NbGe2 (niobium germanide) (I4/mmm) / HISS / density of states within about 0.2 eV of the Fermi energy: 0.234 states/eV per atom / ⟨vF⟩: 9.069 10⁵ m/s
GeNb2C2Sn (I-4m2) / HSE06 hybrid DFT / density of states within about 0.2 eV of the Fermi energy: 0.692 states/eV per atom
Li3GdSb2 (lithium gadolinium antimonide) (P-3m1), constrained to the Li3AcSb2 lattice / DFT (PBEsol) / density of states within about 0.2 eV of the Fermi energy: 1.813 states/eV per atom / spin polarization P close to the Fermi level: -96.91 % / largest atomic spin magnetic moment: 6.751 Bohr magnetons
intermetallic Pt5Pd3 (R-3m) / BEEF-vdW / density of states within about 0.2 eV of the Fermi energy: 2.108 states/eV per atom